At the r2SCAN level, monoclinic IrNb (space group P21/m) shows a plasma frequency of 5.59 eV, a rms Fermi velocity of 5.65 ×10⁵ m/s, a resistivity times mean free path of 9.37 ×10⁻¹⁶ Ω m², a lowest plasma frequency of 4.02 eV, a highest plasma frequency of 6.62 eV and a resistivity times mean free path along best axis of 6.23 ×10⁻¹⁶ Ω m².
At the r2SCAN level, AgMnPtO6 (space group C2/c) shows a plasma frequency of 1.29 eV, a rms Fermi velocity of 1.20 ×10⁵ m/s, a resistivity times mean free path of 39.2 ×10⁻¹⁶ Ω m², a lowest plasma frequency of 1.17 eV, a highest plasma frequency of 1.43 eV and a resistivity times mean free path along best axis of 31.8 ×10⁻¹⁶ Ω m².
According to r2SCAN, hexagonal SnPdPr (space group P-62m) has a plasma frequency of 2.42 eV, a rms Fermi velocity of 4.03 ×10⁵ m/s, a resistivity times mean free path of 34.8 ×10⁻¹⁶ Ω m², a lowest plasma frequency of 2.06 eV, a highest plasma frequency of 3.01 eV and a resistivity times mean free path along best axis of 22.4 ×10⁻¹⁶ Ω m².
At the r2SCAN level, Y5Ag (space group C2/m) shows a plasma frequency of 1.99 eV, a rms Fermi velocity of 2.22 ×10⁵ m/s, a resistivity times mean free path of 30.3 ×10⁻¹⁶ Ω m², a lowest plasma frequency of 1.74 eV, a highest plasma frequency of 2.34 eV and a resistivity times mean free path along best axis of 23.4 ×10⁻¹⁶ Ω m².
According to r2SCAN, orthorhombic Al2AgY (space group Cmcm) has a plasma frequency of 3.72 eV, a rms Fermi velocity of 5.15 ×10⁵ m/s, a resistivity times mean free path of 20.4 ×10⁻¹⁶ Ω m², a lowest plasma frequency of 3.43 eV, a highest plasma frequency of 4.00 eV and a resistivity times mean free path along best axis of 16.4 ×10⁻¹⁶ Ω m².
According to r2SCAN, orthorhombic Au2SrSb (space group Cmcm) has a plasma frequency of 3.84 eV, a rms Fermi velocity of 5.58 ×10⁵ m/s, a resistivity times mean free path of 19.7 ×10⁻¹⁶ Ω m², a lowest plasma frequency of 3.12 eV, a highest plasma frequency of 4.16 eV and a resistivity times mean free path along best axis of 16.3 ×10⁻¹⁶ Ω m².
According to r2SCAN, cubic GaAg2Sc (space group F-43m) has a plasma frequency of 4.85 eV, a rms Fermi velocity of 6.03 ×10⁵ m/s and a resistivity times mean free path of 13.6 ×10⁻¹⁶ Ω m².
According to r2SCAN, tetragonal Ga3Au4ScCa2 (space group P-4m2) has a plasma frequency of 4.01 eV, a rms Fermi velocity of 5.15 ×10⁵ m/s, a resistivity times mean free path of 16.9 ×10⁻¹⁶ Ω m², a lowest plasma frequency of 3.00 eV, a highest plasma frequency of 4.43 eV and a resistivity times mean free path along best axis of 14.0 ×10⁻¹⁶ Ω m².
At the r2SCAN level, monoclinic GaZn3Ir2Sr2 (space group Cm) shows a plasma frequency of 3.67 eV, a rms Fermi velocity of 4.61 ×10⁵ m/s, a resistivity times mean free path of 19.0 ×10⁻¹⁶ Ω m², a lowest plasma frequency of 2.36 eV, a highest plasma frequency of 4.31 eV and a resistivity times mean free path along best axis of 14.9 ×10⁻¹⁶ Ω m².
According to r2SCAN, tetragonal AlZn12Ag3 (space group P4/mmm) has a plasma frequency of 8.36 eV, a rms Fermi velocity of 11.6 ×10⁵ m/s, a resistivity times mean free path of 8.82 ×10⁻¹⁶ Ω m², a lowest plasma frequency of 7.67 eV, a highest plasma frequency of 8.69 eV and a resistivity times mean free path along best axis of 8.14 ×10⁻¹⁶ Ω m².
According to r2SCAN, orthorhombic Zn4RhMg (space group Pmma) has a plasma frequency of 5.47 eV, a rms Fermi velocity of 7.58 ×10⁵ m/s, a resistivity times mean free path of 13.0 ×10⁻¹⁶ Ω m², a lowest plasma frequency of 4.84 eV, a highest plasma frequency of 6.18 eV and a resistivity times mean free path along best axis of 10.8 ×10⁻¹⁶ Ω m².
At the r2SCAN+rVV10 level, monoclinic Ag2ICl6 (space group C2/c) shows a plasma frequency of 1.85 eV, a rms Fermi velocity of 3.24 ×10⁵ m/s, a resistivity times mean free path of 48.0 ×10⁻¹⁶ Ω m², a lowest plasma frequency of 0.13 eV, a highest plasma frequency of 3.19 eV and a resistivity times mean free path along best axis of 16.1 ×10⁻¹⁶ Ω m².
According to r2SCAN, monoclinic Mn3SrP2 (space group C2/m) has a plasma frequency of 1.58 eV, a rms Fermi velocity of 2.45 ×10⁵ m/s, a resistivity times mean free path of 50.4 ×10⁻¹⁶ Ω m², a lowest plasma frequency of 0.41 eV, a highest plasma frequency of 2.63 eV and a resistivity times mean free path along best axis of 18.6 ×10⁻¹⁶ Ω m².
According to r2SCAN, ZrPd4Zn2Ga (space group P4/mmm) has a plasma frequency of 5.26 eV, a rms Fermi velocity of 6.04 ×10⁵ m/s, a resistivity times mean free path of 11.7 ×10⁻¹⁶ Ω m², a lowest plasma frequency of 4.01 eV, a highest plasma frequency of 5.79 eV and a resistivity times mean free path along best axis of 10.1 ×10⁻¹⁶ Ω m².
According to r2SCAN, monoclinic AlAgY (space group C2/m) has a plasma frequency of 3.79 eV, a rms Fermi velocity of 4.93 ×10⁵ m/s, a resistivity times mean free path of 18.3 ×10⁻¹⁶ Ω m², a lowest plasma frequency of 3.07 eV, a highest plasma frequency of 4.29 eV and a resistivity times mean free path along best axis of 14.9 ×10⁻¹⁶ Ω m².
At the r2SCAN level, Pd4Ag (space group Immm) shows a plasma frequency of 5.17 eV, a rms Fermi velocity of 3.60 ×10⁵ m/s, a resistivity times mean free path of 9.46 ×10⁻¹⁶ Ω m², a lowest plasma frequency of 4.57 eV, a highest plasma frequency of 5.76 eV and a resistivity times mean free path along best axis of 7.21 ×10⁻¹⁶ Ω m².